DFT results

According to PBEsol, N_{O} in ordered Mg0.5Zn0.5O [R-3m] (under +2.4% of biaxial strain in the (0001) plane ({111} on the underlying cubic axes), 1 in 14) has a unit-cell edge length a of 3.079 Å, a lattice constant c of 14.37 Å, a mean distance between the dopant and its 6 nearest neighbours of 2.135 Å and a per-atom volume change ΔV/V_0 of -0.217 %.